Simulation summary

Q: What does r2SCAN+rVV10 give for the (100) surface of TiV2O4 (Fd-3m)?
A: The surface energy per unit area is 1.9 J/m^2.

Q: What does HSE06+D3 give for monoclinic Li<sub>2</sub>SnSe<sub>3</sub> (Cc) (element: H)?
A: The mean hydrogen binding energy at interstitial sites is -0.65 eV, the relative volume change on filling with hydrogen is 6.3 % and the theoretical bandgap of the H-filled structure is 2.03 eV.

Task: estimate the r2SCAN+rVV10 result for the (11-21) surface plane of hexagonal CdS (cadmium sulfide) (P6<sub>3</sub>mc).
Answer: surface energy per unit area 0.6 J/m^2

Task: estimate the HSE06 result for orthorhombic Al<sub>7</sub>CrTa<sub>16</sub>O<sub>48</sub> (Fmmm).
Answer: theoretical energy band gap 1.2 eV

Task: estimate the r²SCAN result for tetragonal Sc<sub>2</sub>PdGa<sub>8</sub> (P4/mmm).
Answer: volumetric mass density 6.66 g/cm3, energy relative to the most stable decomposition products 2 meV atom⁻¹, cohesive energy E<sub>c</sub> 3.66 eV atom⁻¹ and DOS at the Fermi level 0.31 per eV per atom

Task: estimate the HSE06+D3 result for trigonal Hg<sub>3</sub>SnO<sub>2</sub>F<sub>6</sub> (P-3m1).
Answer: theoretical energy band gap 3.3 eV

Q: What does NEVPT2 give for rhombohedral HgZnO<sub>2</sub> (R-3m)?
A: The Ni²⁺ ³T_2 absorption band energy is 1.101 eV, the E(³T_1(F)) of Ni²⁺ is 1.85 eV and the Ni²⁺ ³T_1(P) band position is 3.44 eV.

Q: What does r²SCAN give for rhombohedral MnPt<sub>2</sub>Al<sub>4</sub> (R-3m)?
A: The lowest formation energy of an A<sub>B</sub> + B<sub>A</sub> antisite defect pair is 1.31 eV.

Q: What does r²SCAN give for orthorhombic CdIn<sub>2</sub>SeS<sub>3</sub> (Imm2)?
A: The bulk modulus B is 69 GPa.

Q: What does PBEsol give for rhombohedral ZrTiC<sub>2</sub> (R-3m)?
A: The volume is 11 A^3/atom.

Q: What does r2SCAN+rVV10 give for the (0001) surface plane of trigonal FeZrI<sub>6</sub> (P-31c)?
A: The surface energy per unit area is 0.1 J/m^2.

Task: estimate the r²SCAN result for orthorhombic NbMoN<sub>2</sub> (Pmmn).
Answer: bulk modulus B 347 GPa

Q: What does r²SCAN give for Na3BN2 (P21/c)?
A: The ionisation energy of a hydrogen-like donor is 170.0 meV, the orbit radius of a donor electron in the hydrogenic model is 6.2 angstrom and the static permittivity ε<sub>s</sub> in the screened Coulomb potential of a point charge is 7.2.

Task: estimate the HSE06+D3 result for monoclinic BiS<sub>2</sub> (bismuth disulfide) (C2/m).
Answer: heat of formation -0.4 eV atom⁻¹

Q: What does HSE06 give for orthorhombic Zn<sub>2</sub>AlO<sub>2</sub>N (Cmc2<sub>1</sub>)?
A: The theoretical lowest direct bandgap is 3.09 eV.

Q: What does r²SCAN give for the (31-1) surface of Zr2CuGe2 (C2/m)?
A: The surface energy per unit area is 1.6 J/m^2.